According to PBEsol + Boltzmann transport with a constant mean free path, A15 Nb3Si (r2SCAN structure) (remark: not checked against measurements; the lattice has imaginary phonons at 295 K in one or more functionals) has a transverse orbital magnetoresistance ratio averaged over three axes for field times mean free path of 100 T nm of 2.4 %, a transverse orbital magnetoresistance ratio averaged over three axes for field times mean free path of 1000 T nm of 50 %, a longitudinal orbital MR (three-axis average, field × mean free path = 100 T nm) of 1.1 % and a longitudinal orbital MR (three-axis average, field × mean free path = 1000 T nm) of 16 %. At the r²SCAN + T-matrix and Boltzmann transport level, the C_As defect in zinc-blende indium arsenide [F-43m] (charge -1, no free-carrier scattering, 1e20 defects/cm³) (remark: this method missed its lab check on dopants that give free carriers; the defect's scattering is probably a little low; the host's gap nearly or wholly closes in this functional) shows a reduction in lattice thermal conductivity at room temperature of 26 % and an excess thermal resistivity at room temperature of 15 m K/kW. According to ωB97X-D3(BJ), gaseous Ru(CO)3(thf) (name: tricarbonyl(tetrahydrofuran)ruthenium) has a Hirshfeld charge on Ru of 0.13 e, a lowest Hirshfeld charge on any carbonyl ligand of -0.13 e, a most positive Hirshfeld charge on a single CO ligand of -0.11 e and a Hirshfeld charge on the tetrahydrofuran ligand of 0.23 e. According to CCSD(T)//ωB97X-D3(BJ), gaseous CoF(CO) (name: carbonylfluorocobalt) (remark: not checked against measurements) has a VIE of 9.39 eV, an adiabatic ionization energy of 8.84 eV, an EA (vertical) of 1.45 eV, an EA_adiab of 1.74 eV and an anion vertical detachment energy of 1.89 eV. At the PBEsol on rescaled r²SCAN geometries level, an unsupported (110) film with a thickness of 0.76 nm, made of cubic copper (Cu) [Fm-3m] (6 atomic layers, with 5.5 H atoms/nm² adsorbed in an ordered layer on the top face, 300 K, current along [1-10]) (remark: not checked against measurements) shows a ballistic-limit G/W (chemical potential shift Δμ = -0.2 eV) of 8.07 G₀/nm, a ballistic-limit G/W (chemical potential shift Δμ = -0.1 eV) of 7.54 G₀/nm, a ballistic-limit G/W (chemical potential shift Δμ = +0.1 eV) of 7.38 G₀/nm and a ballistic-limit G/W (chemical potential shift Δμ = +0.2 eV) of 7.33 G₀/nm. According to LAK on r²SCAN geometries, a Zn atom (bonded to 4 O; 3.67 Å from the defect) at interstitial H (charge +1; as a hydroxyl; nearest metals In at 2.6 Å, In at 2.8 Å, Ga at 2.8 Å, In at 2.9 Å and Ga at 3.1 Å) in a-InGaZnO (In:Ga:Zn = 2:1:1) (remark: such values missed their lab check; a learned potential made the glass) has a C_Q (e²qQ/h) of ⁶⁷Zn of -20.7 MHz. At the r²SCAN+rVV10 level, the reaction O-H* + SiMe2(NMe2)2 → O-SiMe2(NMe2)* + HNMe2 (SiMe2(NMe2)2 = bis(dimethylamino)dimethylsilane) on amorphous SiO2 with 4.1 OH per nm² (1.45 nm² cell) (remark: not checked against measurements; one patch of a glass that a learned potential made; the slab has a lower form) shows a reaction energy from the separated reactants to the adsorbed products of -1.69 eV, an overall reaction energy, separated reactants to separated products of -1.28 eV and a byproduct desorption energy, E_des of 0.41 eV. According to RPBE//rev-vdW-DF2, the surface reaction AlH(CH3)2_ads → AlH(CH3)_ads + CH3_ads at the Al/Rh-terminated (110) surface of RhAl (remark: this method puts whole depositions too far uphill; a bond is so stretched that an adsorbate may be little more than its pieces) has a ΔEr (each adsorbed species calculated separately) of -0.05 eV.